3C-SiC (F-43m) with Sn on 3.7% of the C sites (1.8×10²¹ cm⁻³), periodic array of neutral dopants, at the undoped r2SCAN lattice, no spin-orbit coupling / LAK on r2SCAN geometries (remark: not checked against measurements) / electron–dopant scattering potential (rms matrix element × cell volume) for states 0.96 Å⁻¹ apart and 0.89 eV from the band edge 120 eV Å³
Sn-substituted 4H-SiC (P63mc, dopant concentration 3.8×10²⁰ cm⁻³, 0.781% of C positions), periodic array of neutral dopants, site beside 4 Si (hexagonal), at the undoped r2SCAN lattice, site symmetry 3m, no spin-orbit coupling / TASK on r2SCAN geometries (remark: not checked against measurements; another form is close in energy, and other methods may prefer it) / electron–dopant scattering potential (rms matrix element × cell volume) for states 1.18 Å⁻¹ apart and 0.00 eV from the band edge 120 eV Å³
heavily doped InGaZnO$_{4}$ (R3m) in which 1.4×10²¹ niobium atoms per cm³ replace 11.1% of the indium atoms, crystal with Ga and Zn in separate layers, periodic array of neutral dopants, at the undoped r2SCAN lattice, site symmetry m, no spin-orbit coupling / TASK on r2SCAN geometries (remark: not checked against measurements; another form is close in energy, and other methods may prefer it; dopant states pin the Fermi level, so the carrier count is an estimate) / electron–dopant scattering potential (rms matrix element × cell volume) for states 0.73 Å⁻¹ apart and 1.51 eV from the band edge 63 eV Å³
Sb-substituted Si$_{3}$Ge (P-4m2, 3.12% of Ge atoms replaced, dopant density 3.8×10²⁰ cm⁻³), ordered alloy, periodic array of neutral dopants, at the undoped r2SCAN lattice, no spin-orbit coupling / LAK on r2SCAN geometries (remark: not checked against measurements) / electron–dopant scattering potential (rms matrix element × cell volume) for states 0.57 Å⁻¹ apart and 0.21 eV from the band edge 4 eV Å³